## FeSnOS (P4/nmm)
DFT-r2SCAN results
elastic constant (C11): 183 GPa
elastic constant (C12): 119 GPa
elastic constant (C13): 13.7 GPa
elastic constant (C33): 50.4 GPa
elastic constant (C44): 19.8 GPa
elastic constant (C66): 83.2 GPa

## SrMg₂Zn₂Si₂ (R3̄m)
DFT-r2SCAN results
resistivity times mean free path along worst axis: 72.7 ×10⁻¹⁶ Ω m²

## In2CrVO6 (R3)
r²SCAN+U results
gap slope with pressure: -6.6 meV/GPa
theoretical gap slope with log volume: 1.26 eV
theoretical least direct gap slope with log volume: 1.44 eV
log moment slope with log volume: 0.16
hydrostatic bulk modulus: 191 GPa

## Cs₄Ce₃YS₈ (R3̄m)
r²SCAN+rVV10 results
formation energy: -2.14 eV per atom

## CuRh2O6 (Pmn21)
DFT-HSE06 results
theoretical least direct gap: 0.83 eV

## YNi₈In₃ (R3m)
DFT-r2SCAN results
mean Bader basin volume (Y): 13.5 Å³
mean Bader basin volume (Ni): 13.0 Å³
mean Bader basin volume (In): 16.5 Å³

## TiVO4 (Cmmm)
r²SCAN+U results
electrons per atom (filled shells, Ti 3d): 1.8
band centre from the valence band top (filled shells, Ti 3d): -4.55 eV
electrons per atom (filled shells, V 3d): 2.9
band centre from the valence band top (filled shells, V 3d): -3.42 eV
electrons per atom (filled shells, O 2p): 4.9
band centre from the valence band top (filled shells, O 2p): -3.71 eV

## Ga₂AtBr (C2/m)
r²SCAN+rVV10 results
mean Bader charge (Ga): 0.46 e
mean Bader charge (At): -0.35 e
mean Bader charge (Br): -0.56 e

## CsCdRuCl6 (C2)
DFT-HSE06 results
sizes of the largest moments within atomic spheres (Ru): 0.76 μB

## MgHgTe₂ (I4̄2d)
r²SCAN+rVV10 results
bulk over shear modulus: 3.12
longitudinal sound speed: 3.14 km/s
transverse sound speed: 1.49 km/s
mean sound speed: 1.68 km/s
Debye temperature: 154 K
minimum lattice thermal conductivity: 0.32 W/(m K)

## C₁₄H₁₈N₁₂O₈Zn (P1̄)
r²SCAN+rVV10 results
electrons per atom (filled shells, N 2p): 3.2
band centre from the valence band top (filled shells, N 2p): -4.23 eV
electrons per atom (filled shells, H 1s): 0.5
band centre from the valence band top (filled shells, H 1s): -6.08 eV

## LuGaTeO₆ (P312)
r²SCAN shifted to the HSE06 gap results
onset of direct absorption at 1 per μm: 5.28 eV
theoretical onset above band gap: 0.23 eV
onset of direct absorption at 10 per μm: 5.91 eV
direct absorption at 589 nm: 0.00 per μm
efficiency of an ideal solar cell 0.5 μm thick by direct absorption: 0.0 %

## BaCu8As4 (I4/m)
DFT-r2SCAN results
states at the Fermi level per eV per atom of its element (Ba 5d): 0.25
states at the Fermi level per eV per atom of its element (Cu 3d): 0.15
states at the Fermi level per eV per atom of its element (As 4s): 0.018
states at the Fermi level per eV per atom of its element (As 4p): 0.47

## Fr₂YAgF₆ (Fm3̄m)
DFT-r2SCAN results
distance to the next valence band: 0.00 eV

## CeCuAsH (P3̄m1)
DFT-HSE06 results
theoretical band gap: 0.06 eV

## Cs₂Pd₂ThTe₄ (C2/m)
DFT-HSE06 results
theoretical band gap with spin-orbit coupling: 0.00 eV